r2SCAN+rVV10 predicts that orthorhombic Ti3B4(001) deposited on cubic ZnGa2O4(111) (remark: this method failed a lab check: work of separation) has a work of separation of 2.84 J/m².

r2SCAN+rVV10 predicts that hexagonal NbSi2(0001) deposited on tetragonal Sn(110) has a work of separation of 2.02 J/m², a shortest distance across of 2.68 Å and a contact potential of -0.46 eV.

r2SCAN+rVV10 predicts that I-42d CdSnAs2(110) on I-42d AgInSe2(110) has a work of separation of 1.13 J/m², a shortest distance across of 2.54 Å and an interface dipole of -0.30 eV.

r2SCAN+rVV10 predicts that body-centered cubic Mo(110) deposited on monoclinic BeP2(11-1) (remark: this method failed a lab check: work of separation) has a work of separation of 2.53 J/m².

r2SCAN+rVV10 gives F-43m ScPtSb(110) on P42/m PdS(101) a work of separation of 2.22 J/m², a shortest distance across of 2.51 Å and an interface dipole of -1.13 eV.

r2SCAN+rVV10 predicts that an Au(001) coating on SrMoO4(112) (remark: this method failed a lab check: a work of adhesion's change between two substrates) has a work of separation of 0.61 J/m², a work of adhesion (at most twice the metal's surface energy) of 0.61 J/m² and a contact angle of 124 degrees.

r2SCAN+rVV10 gives hexagonal Zr(0001) deposited on hexagonal CaP(10-10) (remark: this method failed a lab check: work of separation) a work of separation of 2.34 J/m².

r2SCAN+rVV10 gives Chevrel-phase Mo3Te4(10-11) deposited on orthorhombic AlGaN2(010) [wurtzite (10-10)] (remark: this method failed a lab check: work of separation) a work of separation of 0.64 J/m².

r2SCAN+rVV10 predicts that wurtzite-derived Mg2PN3(100) deposited on orthorhombic perovskite YScO3(110) has a work of separation of 2.01 J/m², a shortest distance across of 1.90 Å and an interface dipole of -1.14 eV.

r2SCAN+rVV10 gives tetragonal CoPt(100) deposited on hexagonal TaSi2(10-10) a work of separation of 5.06 J/m², a shortest distance across of 2.45 Å and a contact potential of 0.91 eV.

r2SCAN+rVV10 gives monoclinic TaSe3(10-1) deposited on cubic Rb2TeCl6(111) (remark: this method failed a lab check: work of separation) a work of separation of 0.19 J/m².

r2SCAN+rVV10 predicts that an In(101) coating on MgSiN2(010) (remark: this method failed its lab check) has a work of separation of 0.94 J/m² and a work of adhesion (at most twice the metal's surface energy) of 0.94 J/m².

r2SCAN+rVV10 predicts that P42/mnm SnO2(100) on P42/nmc Zn3P2(100) has a work of separation of 1.29 J/m², a shortest distance across of 1.70 Å and an interface dipole of 0.94 eV.

r2SCAN+rVV10 gives cubic SiC2N4(100) deposited on orthorhombic InI(010) a work of separation of 0.66 J/m², a shortest distance across of 2.16 Å and an interface dipole of 2.22 eV.

r2SCAN+rVV10 predicts that hexagonal TaS2(0001) deposited on face-centered cubic Ag(111) has a work of separation of 1.29 J/m², a shortest distance across of 2.60 Å and a contact potential of 1.67 eV.

r2SCAN+rVV10 predicts that CsCl-type TiRe(100) deposited on cubic Ca3BiN(100) (remark: this method failed a lab check: work of separation) has a work of separation of 2.19 J/m².